DFT results

With r2SCAN+rVV10, we obtain for the (101) surface of C20H28N8Na2NiO6 (P-1) (ending in 2 H over C2NH2 (out of C4ONH5), NH2, C, H, C, NH2, C2OH3 (out of C4ONH5), C2N, C2OH and O, from the bulk band edges) an electron affinity (EA) of 1.7 eV.

Calculations on the (0 1 1) facet of strontium metasilicate (SrSiO3) (P-1, no. 2) (O termination above Sr, from the bulk band edges) with HSE06 yield an electron affinity (EA) of 1.1 eV.

With r2SCAN, we obtain for the (1 1 0) facet of ZnGaON (Pca21, no. 29) (GaN termination above GaN, from the bulk band edges) an electron affinity (EA) of 4.5 eV.

With r2SCAN, we obtain for the (1 0 1) facet of PbTi3O7 (P21/m, no. 11) (O termination above Ti, from the bulk band edges) an electron affinity (EA) of 4.0 eV.

With r2SCAN, we obtain for the (1 0 1) facet of Ti(AsO4)F (C2/c, no. 15) (0.5 F (out of TiAsF) termination above O, O, TiAsF0.5 (out of TiAsF) and O, from the bulk band edges) an electron affinity (EA) of 6.4 eV.

Calculations on the (01-15) surface of α-Sr3(PO4)2 (R-3m) (ending in O over 2 O, from the bulk band edges) with HSE06 yield an electron affinity (EA) of 0.4 eV.

Calculations on the (1 0 0) facet of Sr2NbMoO6 (C2/m, no. 12) (2 O termination above NbMo, from the bulk band edges) with HSE06 yield an electron affinity (EA) of 2.5 eV.

With HSE06, we obtain for the (0 1 0) facet of Cd2ZnS3 (Imm2, no. 44) (CdS termination above ZnS, from the bulk band edges) an electron affinity (EA) of 4.2 eV.

With HSE06, we obtain for the (001) surface of BaSrNb4O12 (P4/mmm) (ending in half a plane of SrO2 over Nb2O4, from the bulk band edges) an electron affinity (EA) of 3.9 eV.

Calculations on the (001) surface of BaVO3Cl (Pnma) (ending in O over BaO2, from the bulk band edges) with r2SCAN yield an electron affinity (EA) of 4.7 eV.

Calculations on the (1 0 1) facet of Cd2SnSiP4 (I-4, no. 82) (a half layer of P termination above Cd, P and Sn, from the bulk band edges) with HSE06 yield an electron affinity (EA) of 3.2 eV.

Calculations on the (1 3 1) facet of Mg5CdO6 (C2/m, no. 12) (O termination above Mg5CdO4, from the bulk band edges) with r2SCAN yield an electron affinity (EA) of 1.3 eV.